First-principles data

formula  system  method  remark  result
SiHCl3* → SiHCl2* + Cl* elementary reaction on Si-terminated PtSi ((011) facet, axes b < a < c) with an Si precoverage of 15.8 per nm²  simulation cell of 1.58 nm² in the surface plane  harmonic transition-state theory on optB88-vdW//rev-vdW-DF2  the same calculation in rev-vdW-DF2 missed its lab check on clean surfaces' barriers; the search may have missed a lower arrangement of the layer; the saddle is mainly another motion than the bond's breaking  log10(k_f/s⁻¹) at 200 °C 7.2; log10(k_f/s⁻¹) at 300 °C 8.1; log10(k_f/s⁻¹) at 400 °C 8.7; log10 of the reaction probability per incident gas molecule at 300 °C -3.5
reaction Ni(tmeda)Cl* → NiCl* + tmeda* on Al-terminated Ni2Al3(10-11)  tmeda: tetramethylethylenediamine  harmonic transition-state theory on rev-vdW-DF2  this method missed its lab check on barriers; the saddle is mainly another motion than the bond's breaking  log10(k_f/s⁻¹) at 200 °C 6.9; log10(k_f/s⁻¹) at 300 °C 8.0; log10(k_f/s⁻¹) at 400 °C 8.8; log10 of the reverse rate constant in s⁻¹ at 300 °C, per site at unit coverages 9.6
HCOOH* → HCO* + OH* on PF3/Rh(111) (PF3 precoverage = 3.0 nm⁻²)  simulation cell of 1.01 nm² in the surface plane  harmonic transition-state theory on rev-vdW-DF2  this method missed its lab check on clean surfaces' barriers; the barrier may be too high, as the path starts above the reactants' lowest state  log10(k_f/s⁻¹) at 200 °C 6.1; log10(k_f/s⁻¹) at 300 °C 7.2; log10(k_f/s⁻¹) at 400 °C 7.9; log10 of the reverse rate constant in s⁻¹ at 300 °C, per site at unit coverages 7.2
HfSi(210) surface reaction SiBr2Cl* → SiBr2* + Cl* (Si-terminated slab, cell edges b < c < a)  -  harmonic transition-state theory on optB88-vdW//rev-vdW-DF2  the same calculation in rev-vdW-DF2 missed its lab check on barriers  log10(k_f/s⁻¹) at 200 °C 11.1; log10(k_f/s⁻¹) at 300 °C 11.3; log10(k_f/s⁻¹) at 400 °C 11.5; log10 of the reverse rate constant in s⁻¹ at 300 °C, per site at unit coverages 7.4
the reaction Al(C2H5)3I* → Al(C2H5)2I* + C2H5* on Al/Cu-terminated θ-CuAl2(101)  -  harmonic transition-state theory on r2SCAN+rVV10//rev-vdW-DF2  the same calculation in rev-vdW-DF2 missed its lab check on barriers; the surface itself rearranges; the barrier may be too low, as DFT didn't follow the whole path  log10(k_f/s⁻¹) at 200 °C 5.8; log10(k_f/s⁻¹) at 300 °C 6.9; log10(k_f/s⁻¹) at 400 °C 7.6
reaction Ru(cymene)(tmm)* → Ru(CH2C(CH)CH2)(cymene)* + H* on Ru(0001) precovered with 7.5 NH per nm²  1.59 nm² cell, cymene: p-cymene, tmm: trimethylenemethane  harmonic transition-state theory on optB88-vdW//rev-vdW-DF2  the same calculation in rev-vdW-DF2 missed its lab check on clean surfaces' barriers; the layer has a lower arrangement that the search missed; may be too fast, as any rise to the separated fragments isn't counted  log10(k_f/s⁻¹) at 200 °C 3.6; log10(k_f/s⁻¹) at 300 °C 5.1; log10(k_f/s⁻¹) at 400 °C 6.3
the reaction CH3CH(CH3)NCHCHNC(CH3)CH3* → CH3CH(CH3)NCHCHNC(CH2)CH3* + H* on Ni/Si-terminated NiSi(010) (axes b < a < c)  -  harmonic transition-state theory on optB88-vdW//rev-vdW-DF2  the same calculation in rev-vdW-DF2 missed its lab check on barriers  log10(k_f/s⁻¹) at 200 °C 3.8; log10(k_f/s⁻¹) at 300 °C 5.5; log10(k_f/s⁻¹) at 400 °C 6.6; log10 of the reverse rate constant in s⁻¹ at 300 °C, per site at unit coverages 2.5
reaction between adsorbed cyclopentadienyl and an adsorbed oxygen atom on platinum (111) giving cyclo[CCHCHCHCH] and OH (both adsorbed)  -  harmonic transition-state theory on r2SCAN+rVV10//rev-vdW-DF2  the same calculation in rev-vdW-DF2 missed its lab check on barriers  log10 k_fwd (s⁻¹ per site, unit coverages) at 200 °C -4.5; log10 k_fwd (s⁻¹ per site, unit coverages) at 300 °C -1.4; log10 k_fwd (s⁻¹ per site, unit coverages) at 400 °C 0.8; log10 of the reverse rate constant in s⁻¹ at 300 °C, per site at unit coverages 5.0